Calculated properties

With r2SCAN meta-GGA, we obtain for PbHfO3 in I4/m (at 5 GPa) a lattice constant a of 12.46 Å, a lattice constant c of 3.931 Å, a density of 9.438 g/cm³, a mean distance to the nearest neighbour of 2.004 Å and a mean distance from the Hf site to its 6 nearest neighbours of 2.102 Å.
Calculations on ZnAuPt2Ba4 in P-6m2 (+1.6% (11-20) biaxial strain) with r2SCAN meta-GGA yield a lattice constant a of 4.708 Å, a lattice constant c of 17.03 Å, a density of 6.195 g/cm³, a mean distance to the nearest neighbour of 3.012 Å, a shortest distance from Au to its first shell of neighbours of 2.699 Å and a longest distance from Au to its first shell of neighbours of 2.699 Å.
Calculations on Mo3Co5 in P4/mmm with r2SCAN meta-GGA yield a lattice constant a of 4.313 Å, a lattice constant c of 10.83 Å, a density of 9.601 g/cm³ and a mean distance to the nearest neighbour of 2.522 Å.
Calculations on Sc6BC in P2/m (+0.8% (001) biaxial strain) with r2SCAN meta-GGA yield a lattice constant a of 6.122 Å, a lattice constant b of 3.279 Å, a lattice constant c of 8.447 Å, a density of 2.904 g/cm³, a mean distance to the nearest neighbour of 2.546 Å and a shortest distance from B to its first shell of neighbours of 2.404 Å.